DFT results

When ZrSn2S4Se2 (Cm) (-0.75% equibiaxial strain in (010)) is calculated with r2SCAN+D3(BJ), the calculated smallest direct gap is 1.219 eV. We ran HSE06+D3(BJ) on TaMoCSe2 (P3m1) and found that its volume per atom is 15.6 Å³ per atom.